Simulation summary

| formula | system | theory | remark | result |
|---|---|---|---|---|
| otherwise H-covered 4H-SiC(11-20) | reaction SiH2(g) → SiH2* (addition to dangling bonds; the Si atom bridges the two sites) at two bonded surface atoms (bare Si and bare C), 1.07 nm² cell | r2SCAN+rVV10 | a structure isn't fully relaxed | ΔZPE of reaction (separated reactants → product) 0.20 eV |
| fluorinated monoclinic HfO2(-111), with 18.3 F per nm² | ligand transfer F* + BCl3 → Cl* + BFCl2, which hands Cl to a top Hf atom (originally bonded to 5 F and 3 O), 1.31 nm² cell | r2SCAN+rVV10 | a surface atom is also pulled from its site; the product has a lower form; the starting site has a lower form; the surface is metastable, as it has a lower form | zero-point contribution to the reaction energy with reactants and products both at infinite separation 0.01 eV |
| a-SiO2 surface at a coverage of 4.1 Si-CH3 nm⁻² | etch step (*O)3Si(CH3) + HF(g) + HF(g) → (*O)3SiF + CH4(g) + HF(g) (HF replacing CH3, with a second HF as the proton's relay), initial coordination shell of the reacting Si: 3 O at 1.62, 1.64 and 1.67 Å plus 1 C at 1.85 Å, scissile bond 1.85 Å, supercell area 1.45 nm² | r2SCAN+rVV10 | may include the release of crowding strain; one patch of a glass that a learned potential made; one site of one small amorphous model | ZPE contribution to the overall reaction energy (reactants and products both separated) 0.04 eV |
| bare Ru(0001) | reaction MoOCl4 → MoOCl3* + Cl* (dissociative adsorption), 1.01 nm² cell | r2SCAN+rVV10 | other bonds change too | ΔZPE of reaction (separated reactants → product) 0.00 eV |
| stepped Si(001)-(2×1) with rebonded SB steps, H-terminated except at the reaction site | reaction PH2* + H* → PH* + H2(g) (elimination from an adsorbed fragment; the group's H leaves with the other site's H) at two neighbouring rebonded atoms at a step's foot (Si-PH2 and Si-H), surface cell area 4.73 nm² | r2SCAN+rVV10 | the path's product lies well above the lowest | zero-point correction to ΔE_rxn, to the separated products -0.20 eV |
| hydroxylated tetragonal SrTiO3(001), SrO-ended, with 3.3 OH that bridge two Sr and 3.3 lattice OH per nm² | etch step HBr(g) → Br (on 2 Sr) + H (on 1 O) (HBr splitting its H-Br bond, starting over Sr and O), surface unit cell of 1.21 nm² | r2SCAN+rVV10 | the surface is metastable, as it has a lower form | ΔZPE of reaction (separated reactants → product) 0.15 eV |
| glassy Ta3N5 | reaction Ta-N + HF → Ta-F + H-N of one molecule with one Ta-N bond, one scissile bond of 1.91 Å chosen for a low-energy product, 4 N around the attacked Ta, 3 Ta around the leaving N at 109° and 133° to the scissile bond | r2SCAN+rVV10 | a learned potential made the glass; other bonds change too; the molecule splits at another bond first; the attacked bond doesn't fully break | ZPE correction to the reaction energy (from the gas-phase molecule and pristine glass) 0.09 eV |
| stepped Si(001)-(2×1) with rebonded SB steps, H-terminated except at the reaction site | reaction Ge2H6(g) → GeH3* + GeH3* (dissociative adsorption; GeH3 goes to the Ge atom and GeH3 to the Si atom) at two neighbouring rebonded atoms at a step's foot (bare Si and bare Ge), surface cell area 4.73 nm² | r2SCAN+rVV10 | other bonds change too; the product isn't quite the equation's | ΔZPE of reaction (separated reactants → product) -0.02 eV |
| (110) surface of NiAl with 4.3 terrace F per nm² | etch step *NiF + *F → NiF2(g) (the Ni is an adatom, and takes F from the terrace), surface unit cell of 0.92 nm² | r2SCAN+rVV10 | the open-shell product is less sure | ZPVE correction to the reaction energy to the isolated products -0.04 eV |
| diamond(111), with one H on each top C atom | reaction C-H* + Hf(NMe2)4 → C-Hf(NMe2)3* + HNMe2 (ligand exchange on a hydrogen-ended surface), surface cell area 0.88 nm² | r2SCAN+rVV10 | - | ΔE_ZPE of the overall reaction, from separated reactants to separated products -0.04 eV |
| AlN(10-10) with all top-layer Al and N atoms singly terminated by NH2 and H, respectively | etch step *Al + *NH2 + HF(g) → *Al-F + NH3(g) (HF turning NH2 into NH3), 0.93 nm² supercell | r2SCAN+rVV10 | - | ZPE contribution to the overall reaction energy (reactants and products both separated) 0.04 eV |
| fluorinated β-Ga2O3 (010) surface with an F coverage of 11.6 nm⁻² | ligand transfer F* + GaCl3 → Cl* + GaFCl2, which hands Cl to a top Ga atom (originally bonded to 3 F and 2 O), surface unit cell of 1.37 nm² | r2SCAN+rVV10 | the ligand ends on another atom; the surface is metastable, as it has a lower form | zero-point contribution to the reaction energy with reactants and products both at infinite separation 0.00 eV |